formula, system, method, remark, barrier for 10 Å migration out of its deepest site [eV]
K_i in a-C:H with 36 at.% H, "q = 0, mean over supercells", PBEsol on r2SCAN geometries, not checked against measurements; the glass is a bond-switching model; charge or spin leaves the guest in some cells; an electronic state is unsure, 1.39
single Co atom inserted into an amorphous SiN:H network with 20 at.% H, "q = +1, mean over supercells", DD-PBE0 on r2SCAN geometries, not checked against measurements; the glass is a bond-switching model, 1.44
interstitial La solute atom in amorphous Si:H with c_H = 10 at.%, "q = +1, mean over supercells", r2SCAN+rVV10 on r2SCAN geometries, "not checked against measurements; a learned potential made the glass; a saddle is unconfirmed; a lower path may be missing; may be too low, as a lower state was found", 2.84
an extra Sr atom in hydrogenated amorphous silicon nitride (SiN:H) with 20% H, "charge 0, mean over cells", HSE06 on r2SCAN geometries, not checked against measurements; the glass is a bond-switching model; a lower path may be missing; the guest binds to a flaw of the glass in some cells, 3.57